Simulation summary

compound & space group & system & functional & result \\
\hline
Au3AsS3 & P-3m1 & - & AMSET without the carriers' screening of phonons (r2SCAN's bands fitted to HSE06's, with spin-orbit coupling) & μ_e (AMSET, 600 K) 120 cm²/(V s); AMSET-calculated power factor (PF) at 600 K, maximised over electron concentration 11.5 μW/(cm K²); Seebeck coefficient calculated with AMSET at 600 K and an electron concentration of 10¹⁹ cm⁻³ -294 uV/K; peak n-type ZT at 600 K with an assumed lattice thermal conductivity 0.52; AMSET electron mobility along the second-best axis at 600 K 153 cm²/(V s); Fröhlich scattering rate for electrons in the pristine material at 600 K 36.6 per ps \\
sulvanite Cu3NbTe4 & P-43m & temperature: 600, bands: hse06, carriers: electrons, doping: 19 & AMSET without the carriers' screening of phonons (r2SCAN's bands fitted to HSE06's, with spin-orbit coupling) & μ_e (AMSET, 600 K) 49 cm²/(V s); AMSET electron mobility along the second-best axis at 600 K 49 cm²/(V s); relative contribution of polar optical phonons to electron scattering in the pure crystal at 600 K 78 %; Fröhlich scattering rate for electrons in the pristine material at 600 K 23.2 per ps; AMSET carrier mobility at an n-type doping level of 10¹⁹ cm⁻³ and T = 600 K 29 cm²/(V s); electron conductivity σ_n at 600 K (10¹⁹ electrons/cm³, AMSET) 47 S/cm \\
sulvanite-type Cu3VTe4 & P-43m & temperature: 600, bands: hse06, carriers: electrons, doping: 19 & AMSET without the carriers' screening of phonons (r2SCAN's bands fitted to HSE06's, with spin-orbit coupling) & μ_e (AMSET, 600 K) 34 cm²/(V s); AMSET electron mobility along the second-best axis at 600 K 34 cm²/(V s); relative contribution of polar optical phonons to electron scattering in the pure crystal at 600 K 92 %; Fröhlich scattering rate for electrons in the pristine material at 600 K 35.2 per ps; AMSET carrier mobility at an n-type doping level of 10¹⁹ cm⁻³ and T = 600 K 23 cm²/(V s); electron conductivity σ_n at 600 K (10¹⁹ electrons/cm³, AMSET) 37 S/cm \\
Cu2ZnSiSe2S2 & C2 & - & AMSET without the carriers' screening of phonons (r2SCAN's bands fitted to HSE06's, with spin-orbit coupling) & μ_e (AMSET, 600 K) 138 cm²/(V s); AMSET-calculated power factor (PF) at 600 K, maximised over electron concentration 5.8 μW/(cm K²); Seebeck coefficient calculated with AMSET at 600 K and an electron concentration of 10¹⁹ cm⁻³ -193 uV/K; peak n-type ZT at 600 K with an assumed lattice thermal conductivity 0.28; AMSET electron mobility along the second-best axis at 600 K 143 cm²/(V s); Fröhlich scattering rate for electrons in the pristine material at 600 K 53.1 per ps \\